First-principles data

Within DFT (PBEsol), a neutral Ba monovacancy in tetragonal BaTiO3 (30 atoms/cell) (remark: doubtful: the moment doesn't fit the electron count, so bands are partly filled on this k-mesh) is found to have a net spin moment of the cell of 1.067 μB and a largest spin moment on one atom of 0.093 μB. A neutral Te monovacancy (site 3 of 3) in WMoSTe3 (P3m1) (24 atoms/cell) was studied in hybrid DFT (HSE06) (remark: doubtful), where its net spin moment of the cell equals 0.500 μB and its largest spin moment on one atom equals 0.222 μB. A N substitutional on O (site 1 of 3) in HfSi3O8 (C2/m) (6.25% N doping) was studied in vdW-DF, where its net spin moment of the cell equals 1 μB and its largest spin moment on one atom equals 0.835 μB. An In substitutional on Al in intermetallic Fe3Al (Fm-3m) (1 out of 8) was studied in DFT (PBEsol), where its net spin moment of the cell equals 46.83 μB and its largest spin moment on one atom equals 2.370 μB. Within DFT (PBEsol), a P substitutional on O (next to 2 Ti) in tetragonal perovskite PbTiO3 (4.17% P doping, +2% biaxial strain in the (001) plane) is found to have a net spin moment of the cell of 1 μB and a largest spin moment on one atom of 0.259 μB. N substituting for O in ilmenite-type LiAsO3 (R-3) (1 in 24) was studied in DFT (PBEsol), where its net spin moment of the cell equals 0.999 μB and its largest spin moment on one atom equals 0.565 μB. Within DFT (PBEsol), a N substitutional on O (site 1 of 3) in Ta2O5 (tantalum oxide) (Cmmm) (5% N doping) is found to have a net spin moment of the cell of 1 μB and a largest spin moment on one atom of 0.496 μB. Within mBJ, a neutral In monovacancy (site 2 of 2) in bixbyite In2O3 (Ia-3) (40 atoms/cell) is found to have a net spin moment of the cell of 3 μB and a largest spin moment on one atom of 0.439 μB.